Computed values

MnFeGe (Pmmn), +1.6% biaxial strain in the (001) plane by DFT-PBEsol -> E_strain 5.064 meV atom⁻¹, mean in-plane stress (negative in compression) 4.121 GPa
Xe (xenon) (P63/mmc), at 8 GPa by DD-RSH-CAM -> calculated band gap 8.91 eV [experiment: Xe (solid, Fm-3m) at ambient pressure: band gap = 9.33 eV]
Cd2BeSe2Te (P3m1) by DFT (LDA) -> hole effective mass (harmonic mean over directions) 0.205 m₀
AgNaCs2F6 (Fm-3m) by optB88-vdW (remark: doubtful: the average over energy may be far from the value at the Fermi level itself, and can even change the other way) -> average DOS within approximately ±0.2 eV of the Fermi level 0.941 states/eV per atom
ilmenite magnesium metastannate by DFT-r2SCAN -> cell volume per atom 11.3 A^3/atom
Al2F3 (C2/m), on the lattice of In2F3 by DFT-r2SCAN -> median optical transition energy E_med 1.452 eV
NbLi3S3Se (R3m) by DFT-HSE06 (remark: doubtful) -> hole effective mass (harmonic mean over directions) 2.028 m₀
V2Ni2Au (P4/mbm) by DFT-HSE06 -> calculated band gap 0.00 eV
Ba2Au6In (Fm-3m) by DFT (LDA) -> calculated band gap 0.00 eV
AgTl3H4 (Imm2) by DFT-PBEsol -> cell volume per atom 16.5 A^3/atom
MnCsFrF5 (Pmmm), fixed FrRbMnF5 cell by DFT-HSE06 -> average distance from each atom to its closest neighbor 2.204 Å, mean distance d_avg of the 10 nearest atoms from the Cs site 3.048 Å
CdMgSSe (R3m) by DFT-HSE06 (remark: doubtful: it includes the strain energy of another functional's geometry) -> enthalpy of formation -1.12 eV/atom
GeBr3 (R-3) by HSE06+D3 (remark: doubtful) -> hole effective mass (harmonic mean over directions) 2.234 m₀
BiAlS2 (P2/c) by DFT (LDA) -> average DOS within approximately ±0.2 eV of the Fermi level 0.125 states/eV per atom
InSeCl (P3m1) by HSE06+D3 -> electron band mass 0.26 m₀
Sn2Rh (Fddd) by DFT-PBEsol -> average DOS within approximately ±0.4 eV of the Fermi level 0.448 states/eV per atom